Computed values

(0 1 0) ordered CsK0.5Rb0.5S3 surface (space group Cm), d_slab = 15.3 Å
functional: vdW-DF-cx
ionization energy: 4.13 eV

(1 0 0) PbSn4Se5 surface (space group I4/mmm), d_slab = 8.5 Å
functional: DFT-LDA
ionization energy: 4.71 eV

(11-20) RbYS2 surface (space group R-3m), d_slab = 4.1 Å
functional: LAK
ionization energy: 5.51 eV

(0 0 1) ordered Hf0.5Zr0.5O2 surface (space group P2_1/c), d_slab = 10.7 Å
functional: HSE06@PBE
ionization energy: 7.74 eV

In3AlGaP5 (space group Cm), (010) surface, 8.1 Å film
functional: AM05
ionization energy: 5.23 eV

Hf4P2Se3SCl2, sheet
functional: r2SCAN+rVV10
remark: doubtful
ionization energy: 5.50 eV

GeSe, two-dimensional (2D) nanosheet
functional: revPBE
ionization energy: 4.13 eV

hexagonal GeSb2Te4, two-dimensional (2D) nanosheet, 1-layer-thick film
functional: HSE06 hybrid DFT
ionization energy: 5.07 eV